Calculated properties

## PbAl2TiO6 (P4/mmm)
DFT (PBEsol) results
average volume per atom: 10 Å³/atom

## rutile CoF₂, biaxial ε_∥ = -1.6%, (001) plane
SevenNet-l3i5 (machine-learned potential) results
frequency of the lowest Γ-point optical mode (negative values denote imaginary frequencies): 33.49 1/cm

## LiCuIn2Te4 (I-4), +3% biaxial strain in the (001) plane
DFT (PBE) results
harmonic average of the effective mass of holes over crystal directions: 0.204 m₀

## TiSSe (P-3m1)
GFN1-xTB (tight binding) results
remark: doubtful: it relaxed to a cell whose proportions differ from the given one's by over 8%
electronic density of states near the Fermi level (within about 0.4 eV): 0.858 states/eV per atom
relative energy taking the P-6m2 atomic ordering with 0% unlike-species pairs as zero: 0.150 meV atom⁻¹

## rhombohedral Al₂NP (R3m, rhombohedral)
DFT (PBE) results
D_calc: 2.688 g/cm^3
mean nearest-neighbour (NN) spacing: 2.040 Å
unit-cell parameter a: 3.480 Å
c-axis lattice parameter: 17.49 Å
average Al-site bond length (first coordination sphere): 2.099 Å

## monoclinic CuAg₂Co (P2/m, monoclinic), biaxial ε_∥ = +0.8%, (010) plane
MACE-MPA-0 (machine-learned potential) results
energy difference ΔE with respect to the unstrained lattice: 1.154 meV atom⁻¹
mean biaxial stress (tension positive): 1.530 GPa

## Cd5S3Se2 (R3m), at 4 GPa
mBJ results
harmonic average of the effective mass of holes over crystal directions: 0.491 m₀

## ScTaCl8 (P2)
DFT (PBE) results
remark: doubtful
harmonic average of the effective mass of holes over crystal directions: 2.170 m₀

## orthorhombic Ta₂LiNaO₆ (Cmmm, orthorhombic)
TPSS results
theoretical energy gap: 2.4 eV

## Pb2BiTaO6 (P4/mmm)
DFT (PBE) results
average volume per atom: 16 Å³/atom

## WC-type TaN, biaxial ε_∥ = -3%, (0001) plane
DFT (PBEsol) results
strain component in the direction normal to (0001): 1.236 %

## Cs3RbCl4 (Cmmm), +2% biaxial strain in the (001) plane
HSE06@PBE results
theoretical energy gap: 6.0 eV

## rhombohedral Al₄C₃ (R-3m, rhombohedral), biaxial ε_∥ = +4.5%, (11-20) plane
DFT (PBEsol) results
strain component in the direction normal to (11-20): -2.007 %

## cubic TiSnPb₂O₆ (Fm-3m, cubic), biaxial ε_∥ = -1.5%, (001) plane
PET-MAD-S 1.6 (machine-learned potential) results
energy difference ΔE with respect to the unstrained lattice: 6.236 meV atom⁻¹
mean biaxial stress (tension positive): -5.303 GPa

## monoclinic Ga₇SbAs₈ (Pm, monoclinic)
DFT (PBEsol) results
ΔE_f: -0.2 eV per atom

## monoclinic TiHfO₄ (C2/m, monoclinic), (001) in-plane biaxial strain of +2.4%, no out-of-plane cell relaxation
MACE-MPA-0 (machine-learned potential) results
energy difference ΔE with respect to the unstrained lattice: 16.31 meV atom⁻¹
mean biaxial stress (tension positive): 8.014 GPa

## trigonal AlGaP₂ (P3m1, trigonal), +1% uniaxial deformation along [1-100]
DFT (r2SCAN) results
average volume per atom: 21 Å³/atom

## monoclinic Cd₄SSe₃ (Cm, monoclinic), +2% uniaxial deformation along [010]
RPBE results
harmonic average of the effective mass of holes over crystal directions: 0.262 m₀
energy difference ΔE with respect to the unstrained lattice: 1.505 meV atom⁻¹
uniaxial stress (tension positive): 0.817 GPa

## Mg2YNbO6 (Cc)
DFT (PBE) results
ΔE_f: -2.9 eV per atom

## tetragonal NbVO₄ (P-4m2, tetragonal), keeping the ScNbO₄ lattice
DFT (PBEsol) results
theoretical energy gap: 0.0 eV

## rhombohedral AlGa₄InAs₆ (R3, rhombohedral)
HSE06@PBE results
theoretical minimum direct band gap: 1.066 eV

## hexagonal PbLiSi (P6₃/mmc, hexagonal), keeping the LiPbGe lattice
MACE-MPA-0 (machine-learned potential) results
frequency of the lowest Γ-point optical mode (negative values denote imaginary frequencies): 34.83 1/cm

## trigonal Mo₂Sn₂S₇Se (P3m1, trigonal)
PBE+D3(BJ) results
average volume per atom: 20 Å³/atom

## GeGaSbTe₄, sheet
DFT (PBEsol) results
electronic density of states near the Fermi level (within about 0.2 eV): 0.323 states/eV per atom

## tetragonal Pb₄S₂SeTe (I-4m2, tetragonal)
DFT (r2SCAN) results
harmonic average of the effective mass of holes over crystal directions: 0.124 m₀

## orthorhombic WTaC₂ (Pmm2, orthorhombic)
LAK results
electronic density of states near the Fermi level (within about 0.2 eV): 0.624 states/eV per atom
Fermi-surface average of v_F: 3.565 10⁵ m/s

## trigonal CdS (P3₂21, trigonal)
r²SCAN+rVV10 results
remark: doubtful: the cell is unstable against strain in DFT
Voigt–Reuss–Hill shear modulus: 40.35 GPa
VRH-averaged elastic modulus E: 104.8 GPa
elastic stiffness coefficient c11: 139.0 GPa
elastic stiffness coefficient c12: 59.05 GPa
elastic stiffness coefficient c13: 62.52 GPa
elastic stiffness coefficient c33: 135.9 GPa
experimental value: CdS (P63mc): Young's modulus 42 GPa; CdS (hexagonal, P63mc): shear modulus 15 GPa (polycrystal, 293 K)

## cubic CoRu (Pm-3m, cubic)
MACE-MPA-0 (machine-learned potential) results
remark: without LO-TO splitting
top zone-centre optical mode: 178 1/cm

## rhombohedral Hf₃Si₃N₈ (R-3m, rhombohedral)
DFT (PBE) results
D_calc: 7.884 g/cm^3
mean nearest-neighbour (NN) spacing: 1.903 Å
unit-cell parameter a: 6.029 Å
c-axis lattice parameter: 14.69 Å
average distance from the Hf site to its 6 nearest neighbors: 2.161 Å

## tetragonal Al₂YLaO₆ (I-42m, tetragonal), -3% uniaxial deformation along [001]
DFT (r2SCAN) results
average volume per atom: 10 Å³/atom

## rhombohedral ZrSc₂PbO₆ (R32, rhombohedral), at 4 GPa
DFT (PBEsol) results
CBM effective mass: 0.72 m₀

## rhombohedral Mn₂Cd₃Te₅ (R-3m, rhombohedral), +2.25% uniaxial deformation along [11-20]
DFT (PBEsol) results
remark: not the ground state
electronic density of states near the Fermi level (within about 0.2 eV): 0.407 states/eV per atom
spin polarization around the Fermi energy: 11.99 %
maximum site-projected spin moment: 4.098 μB
energy difference ΔE with respect to the unstrained lattice: 2.488 meV atom⁻¹
uniaxial stress (tension positive): 1.406 GPa